Computed values

Crystal, Symmetry, Case, Method, Remark, Result
1T-platinum(IV) sulfide, -, "Nb incorporated on the Pt sublattice, 1 of 9 replaced", OFR2, doubtful: it includes the strain energy of another functional's geometry, substitution energy E_sub -0.87 eV
VMn3Te8, -, "neutral vanadium-on-Mn antisite defect in a sheet, 36 atoms per supercell", GAM, -, electron work function 4.79 eV
Zr2O, P4_2/mnm, "(001) facet, t_film = 9.8 Å", vdW-DF3-opt2, -, calculated band gap 0.00 eV
TaMo2CN2, P-6m2, "neutral N vacancy, 24-atom cell", rMS-RPBEl, -, average DOS within approximately ±0.4 eV of the Fermi level 0.348 states/eV per atom